gas-phase ion-pair formation e⁻ + ZnMe(nPr) → ZnMe⁻ + nPr⁺ (rearranged) + e⁻ / CCSD(T)//ωB97X-D3(BJ) (remark: not checked against measurements) / minimum energy thermochemically required for the reaction at 0 K 9.49 eV
Ru_3 on bare wz-ZnO(10-10), no chemical reaction with the support / r²SCAN+rVV10 (remark: this method missed its lab check; the flat form isn't level) / energy of the heaped or upright form less the flat-lying form 0.79 eV